Calculated properties

formula & space group & functional & remark & result \\
\hline
LiAlTe2 & P-3m1 & PET-OMAD-S (machine-learned potential) & - & shear modulus (Hill average) 19.08 GPa; Young's modulus (Hill average) 50.02 GPa; elastic constant C11 81.28 GPa; elastic constant C12 36.34 GPa; elastic constant C13 19.06 GPa; elastic constant C33 86.10 GPa \\
scandium zinc aluminum silicide (Sc$_{3}$ZnAl$_{3}$Si$_{2}$) & P$\bar{6}$2m & PET-OMat-S (machine-learned potential) & - & shear modulus (Hill average) 52.00 GPa; Young's modulus (Hill average) 131.3 GPa; elastic constant C11 150.8 GPa; elastic constant C12 74.15 GPa; elastic constant C13 53.91 GPa; elastic constant C33 163.0 GPa \\
intermetallic Hf$_{7}$Ir & I4/mmm & PET-OMat-S (machine-learned potential) & - & shear modulus (Hill average) 26.56 GPa; Young's modulus (Hill average) 74.15 GPa; elastic constant C11 167.1 GPa; elastic constant C12 88.51 GPa; elastic constant C13 102.5 GPa; elastic constant C33 146.3 GPa \\
intermetallic Li$_{5}$Ag$_{3}$ & Cmmm & PET-OMat-S (machine-learned potential) & doubtful: it relaxed to a cell whose proportions differ from the given one's by over 8% & shear modulus (Hill average) 9.42 GPa; Young's modulus (Hill average) 25.69 GPa; Poisson's ratio (Hill average) 0.364; longitudinal speed of sound in a polycrystal 3.119 km/s; transverse speed of sound in a polycrystal 1.442 km/s; elastic Debye temperature 190.3 K \\
TaMo$_{2}$Si$_{2}$C$_{5}$ & P3m1 & HSE06 & - & shear modulus (Hill average) 85.99 GPa; Young's modulus (Hill average) 229.8 GPa; elastic constant C11 370.7 GPa; elastic constant C12 139.1 GPa; elastic constant C13 159.9 GPa; elastic constant C33 465.2 GPa \\
intermetallic Ir$_{2}$PdIn$_{2}$Ga & I4mm & PET-OMAD-S (machine-learned potential) & - & shear modulus (Hill average) 49.79 GPa; Young's modulus (Hill average) 136.1 GPa; highest zone-centre vibration of the computed cell 210.5 cm⁻¹; energy of mixing from Ir2PdGa3 and Ir2PdIn3 in the P4/mmm structure 26.73 meV/atom; Poisson's ratio (Hill average) 0.366; longitudinal speed of sound in a polycrystal 4.139 km/s \\
magnesium niobium oxide (MgNb$_{2}$O$_{6}$) & C2/m & PBEsol & - & shear modulus (Hill average) 46.90 GPa; Young's modulus (Hill average) 123.5 GPa; energy relative to the Pbcn structure 67.06 meV/atom; Poisson's ratio (Hill average) 0.316; longitudinal speed of sound in a polycrystal 6.168 km/s \\
K2ThBr6 & P-31m & HSE06+D3(BJ) & - & shear modulus (Hill average) 3.98 GPa; Young's modulus (Hill average) 10.63 GPa; elastic constant C11 21.41 GPa; elastic constant C12 9.60 GPa; elastic constant C13 5.27 GPa; elastic constant C33 16.41 GPa \\
Zn$_{2}$SCl$_{2}$ & P$\bar{3}$m1 & rVV10 & - & shear modulus (Hill average) 17.59 GPa; Young's modulus (Hill average) 45.68 GPa; elastic constant C11 97.95 GPa; elastic constant C12 37.27 GPa; elastic constant C13 15.17 GPa \\
zirconium iron germanide (Zr$_{8}$Fe$_{3}$Ge) & P422 & PET-OMat-S (machine-learned potential) & doubtful: it relaxed to a cell whose proportions differ from the given one's by over 8% & shear modulus (Hill average) 25.10 GPa; Young's modulus (Hill average) 69.46 GPa; elastic constant C11 139.7 GPa; elastic constant C12 100.7 GPa; elastic constant C13 70.85 GPa; elastic constant C33 137.8 GPa \\
intermetallic HfPt$_{7}$ & Fm$\bar{3}$m & MACE-MPA-0 (machine-learned potential) & - & shear modulus (Hill average) 69.42 GPa; Young's modulus (Hill average) 190.0 GPa; elastic constant C11 301.6 GPa; elastic constant C12 211.1 GPa; elastic constant C44 92.48 GPa; Poisson's ratio (Hill average) 0.369 \\
AlB5Sb5As & Pm & PET-OMat-S (machine-learned potential) & - & shear modulus (Hill average) 65.47 GPa; Young's modulus (Hill average) 157.3 GPa; Poisson's ratio (Hill average) 0.201; Vickers hardness (empirical estimate) 9.886 GPa; longitudinal speed of sound in a polycrystal 5.653 km/s; transverse speed of sound in a polycrystal 3.458 km/s \\
In7P5As2 & R3m & PBEsol & - & shear modulus (Hill average) 30.26 GPa; Young's modulus (Hill average) 78.26 GPa; elastic constant C11 110.0 GPa; elastic constant C12 43.23 GPa; elastic constant C13 35.95 GPa; elastic constant C33 117.3 GPa \\
silver manganese indium sulfide (AgMnInS$_{3}$) & P1 & PBEsol & - & shear modulus (Hill average) 15.26 GPa; Young's modulus (Hill average) 42.30 GPa; highest zone-centre vibration of the computed cell 333.4 cm⁻¹; largest spin moment on one atom 3.956 μB; Poisson's ratio (Hill average) 0.386; longitudinal speed of sound in a polycrystal 4.216 km/s \\
intermetallic HfPtNiIn & F$\bar{4}$3m & PET-OMat-S (machine-learned potential) & - & shear modulus (Hill average) 32.75 GPa; Young's modulus (Hill average) 91.99 GPa; elastic constant C11 173.8 GPa; elastic constant C12 154.0 GPa; elastic constant C44 68.75 GPa; Poisson's ratio (Hill average) 0.405 \\
vanadium molybdenum arsenide (VMoAs$_{2}$) & P$\bar{3}$m1 & MACE-MPA-0 (machine-learned potential) & - & shear modulus (Hill average) 111.8 GPa; Young's modulus (Hill average) 274.6 GPa; elastic constant C11 246.2 GPa; elastic constant C12 87.66 GPa; elastic constant C13 130.9 GPa; elastic constant C33 377.0 GPa \\